Simulation summary

compound  space group  case  method  remark  result
wurtzite GaN  P6$_{3}$mc, hexagonal  complex of a native N interstitial and Si on the Ga site, charge 0, Cs symmetry, local vibrational mode: the 3rd highest of 11, mostly of atoms other than the defect's N and Si  r²SCAN  -  harm. freq. 856 cm⁻¹; harmonic vibrational wavenumber after ¹⁴N → ¹⁵N isotopic substitution of one N atom 1.45 Å from the defect's N 831 cm⁻¹
Si(100)-(2×1), with one NH2 and one H on each dimer, and every NH2 on the same side of the row  -  band of the wag of NH2 bonded to Si (mixed with the Si-N stretch of NH2 bonded to Si; 3 modes per cell) at the reacting site before the step N-H* + SiMe3(NMe2) → N-SiMe3* + HNMe2, 1.2 nm² cell  r2SCAN+rVV10  less sure, as it couples to atoms that were held  harmonic band position averaged over modes with intensities as weights 527 cm⁻¹; harmonic freq. (deuterated, H → D) 419 cm⁻¹
AlN(10-10) with OH and H coadsorbed one per site on all first-layer Al and N atoms respectively  -  band of the bend of NH bonded to three Al (10 modes per cell), slab model with a cell area of 0.9 nm²  GGA-PBEsol  -  harmonic band position averaged over modes with intensities as weights 920 cm⁻¹
amorphous SiO$_{2}$ slab bearing 4.1 OH per square nanometer of surface  -  band of the symmetric Si-C stretch of CH3 bonded to Si (mixed with the motion of the slab's own bonds; one mode per cell) at the reacting site after the step O-H* + SiMe3(NMe2) → O-SiMe2(NMe2)* + CH4, slab model with a cell area of 1.5 nm²  rev-vdW-DF2  such values missed their lab check in r2SCAN+rVV10; one small patch, and a learned potential made the glass; the product may have lower forms; less sure, as it couples to atoms that were held  harm. freq. 705 cm⁻¹
monoclinic HfO$_{2}$  -  C on the O site, charge +3, at a 3-fold site of O, C1 symmetry, local vibrational mode: the highest of 2  PBEsol at r2SCAN's lattice  its lab check passed, but had no case like this  harm. freq. 1026 cm⁻¹
H-covered 4H-SiC(0001)  -  band of the Si-H stretch of SiH bonded to three C (one mode per cell) at the reacting site before the step SiH3(g) + H* → SiH4(g) (at a surface Si atom), slab model with a cell area of 1.0 nm²  rev-vdW-DF2  -  harm. freq. 2103 cm⁻¹
clean Si0.75Ge0.25(001)-2×1  -  band of the Si-Si stretch of SiH2 bonded to Si (one mode per cell) at the reacting site after the step Si2H6(g) → Si2H5* + H* (at the two atoms of one dimer (bare Si and bare Si)), slab model with a cell area of 2.4 nm²  r2SCAN+rVV10  the product may have lower forms  harm. freq. 406 cm⁻¹
hydroxylated α-Al$_{2}$O$_{3}$(0001) slab bearing 15.3 bridging OH per square nanometer of surface  -  band of the skeletal bend at Mo bonded to five F and O (one mode per cell) at the reacting site before the step O-MoF5* + H2O → O-MoF4(OH)* + HF (earlier: MoF6 binds at O-H and loses F as HF), slab model with a cell area of 1.4 nm²  GGA-PBEsol  such values missed their lab check in r2SCAN+rVV10; less sure, as it couples to atoms that were held  harm. freq. 311 cm⁻¹
(0001) surface of β-Si$_{3}$N$_{4}$ bearing 6.0 NH$_{2}$ and 6.0 NH per square nanometer  -  band of the wag of NH2 bonded to Hf and Si (mixed with the twist of NH2 bonded to Hf and Si; the highest in wavenumber of 3 such; one mode per cell) at the reacting site before the step N-HfCl3* + NH3 → N-HfCl2(NH2)* + HCl (earlier: HfCl4 binds at N-H and loses Cl as HCl), slab model with a cell area of 1.5 nm²  r2SCAN+rVV10  such values missed their lab check in r2SCAN+rVV10  harm. freq. 950 cm⁻¹
(2×1)-reconstructed Ge(100) surface with each dimer capped by one OH and one H and all OH on the same side of the row  -  band of the Hf-N stretch of N bonded to two C and Hf (mixed with the rock of CH3 bonded to C; rock of CH3 bonded to N; the highest in wavenumber of 3 such; one mode per cell) at the reacting site after the step O-H* + Hf(NEtMe)4 → O-Hf(NEtMe)3* + HNEtMe, slab model with a cell area of 1.3 nm²  r2SCAN+rVV10  the product may have lower forms  harm. freq. 571 cm⁻¹; harmonic freq. (deuterated, H → D) 498 cm⁻¹
gaseous SbI3⁺  -  doublet, rearranged, cation of: antimony triiodide  ωB97X-D3(BJ)  -  harmonic frequency ω_1 (of 6 modes, lowest first) 55 cm⁻¹; harmonic frequency ω_2 (of 6 modes, lowest first) 67 cm⁻¹; harmonic frequency ω_3 (of 6 modes, lowest first) 119 cm⁻¹; harmonic frequency ω_4 (of 6 modes, lowest first) 171 cm⁻¹; harmonic frequency ω_5 (of 6 modes, lowest first) 229 cm⁻¹; harmonic frequency ω_6 (of 6 modes, lowest first) 244 cm⁻¹